First-principles data

With MS-PBEl, we obtain for GaKPo₂ [I4/mcm] (remark: doubtful: it includes the strain energy of another functional's geometry) an enthalpy of formation of -0.5 eV atom⁻¹.
With vdW-DF2, we obtain for RuW [Pmma] an enthalpy of formation of 0.1 eV atom⁻¹.
Calculations on AuPt2 [P-3m1] with r2SCAN yield an enthalpy of formation of 0.0 eV atom⁻¹.
With r²SCAN+rVV10, we obtain for Li₂NaO₆Ta₃ [Cm] an enthalpy of formation of -2.5 eV atom⁻¹.
Calculations on BIn₃N₂P₂ [P4̄m2] with HSE06 (remark: doubtful: it includes the strain energy of another functional's geometry) yield an enthalpy of formation of 0.0 eV atom⁻¹.
With PET-OMat-S (machine-learned potential), we obtain for HfN₆Ti₅ [P4/mmm] an enthalpy of formation of -1.8 eV atom⁻¹.
Calculations on AlLi₂O₄Rh [P2/m] with HSE06 yield an enthalpy of formation of -2.1 eV atom⁻¹.
With r2SCAN, we obtain for HfIr2 [Cmmm] an enthalpy of formation of -0.9 eV atom⁻¹.
With vdW-DF2, we obtain for Ag₂GeTe₄Zn [I4̄2m] an enthalpy of formation of -0.2 eV atom⁻¹.
Calculations on Si₄VW₃ [Pmmm] with r²SCAN+D3(BJ) yield an enthalpy of formation of 0.0 eV atom⁻¹.
Calculations on BiCl₆LiRb₂ [Fm3̄m] with WC (remark: doubtful: it includes the strain energy of another functional's geometry) yield an enthalpy of formation of -1.6 eV atom⁻¹.
With r2SCAN, we obtain for ordered AuGaSe₀.₅Te₁.₅ [C2] an enthalpy of formation of -0.3 eV atom⁻¹.
Calculations on Au₃GeSr₂ [R3̄m] with PBEsol yield an enthalpy of formation of -0.6 eV atom⁻¹.
Calculations on AlGe₂LaPt [I4mm] with r2SCAN yield an enthalpy of formation of -0.9 eV atom⁻¹.
Calculations on ordered In₀.₅Al₀.₂₅Ga₀.₂₅As₀.₅Sb₀.₅ [Pm] with PBEsol yield an enthalpy of formation of -0.2 eV atom⁻¹.
With r2SCAN, we obtain for Hf₂RhRu [Fm3̄m] an enthalpy of formation of -0.8 eV atom⁻¹.
Calculations on ordered Cd₀.₅Hg₀.₅S [I4̄2d] with HSE06 yield an enthalpy of formation of -0.5 eV atom⁻¹.
Calculations on RhScTi [P6̄2m] with r²SCAN+SOC yield an enthalpy of formation of -0.7 eV atom⁻¹.
With LDA, we obtain for HfMnRhTi [P4mm] an enthalpy of formation of -0.6 eV atom⁻¹.
Calculations on Fe₂GaTi [Fm3̄m] with MACE-MPA-0 (machine-learned potential) yield an enthalpy of formation of -0.4 eV atom⁻¹.
Calculations on W5Mo [Cmmm] with PET-OMat-S (machine-learned potential) yield an enthalpy of formation of 0.0 eV atom⁻¹.
Calculations on Cd₃HgMg₂Se₆ [P3m1] with AM05 yield an enthalpy of formation of -0.7 eV atom⁻¹.
With LDA, we obtain for BiBr₆CsSr [P312] (remark: doubtful: it relaxed to a cell whose proportions differ from the given one's by over 8%) an enthalpy of formation of -1.7 eV atom⁻¹.
Calculations on Y4BiAsO4 [Cmmm] with r2SCAN yield an enthalpy of formation of -3.0 eV atom⁻¹.
With LDA, we obtain for Co₂RhTi₃ [P4/mmm] (remark: doubtful: it includes the strain energy of another functional's geometry) an enthalpy of formation of -0.5 eV atom⁻¹.
With SevenNet-l3i5 (machine-learned potential), we obtain for VCrPt4 [Pmmm] an enthalpy of formation of -0.4 eV atom⁻¹.
Calculations on ordered In₀.₂₅Ga₀.₇₅P₀.₂₅As₀.₇₅ [Pmm2] with LDA yield an enthalpy of formation of -0.3 eV atom⁻¹.
Calculations on FeSbY₃ [Pm3̄m] with PBEsol yield an enthalpy of formation of -0.3 eV atom⁻¹.
With r2SCAN, we obtain for ordered InAs₀.₂₅P₀.₇₅ [Cm] an enthalpy of formation of -0.4 eV atom⁻¹.
With HSE06, we obtain for As₂BeCs₄ [R3̄m] an enthalpy of formation of -0.5 eV atom⁻¹.
Calculations on Mg2GeSiP4 [I-4] with PET-OMat-S (machine-learned potential) yield an enthalpy of formation of -0.4 eV atom⁻¹.
Calculations on AlAsGa₄In₂Sb₆ [Cm] with PET-MAD-S 1.6 (machine-learned potential) yield an enthalpy of formation of -0.3 eV atom⁻¹.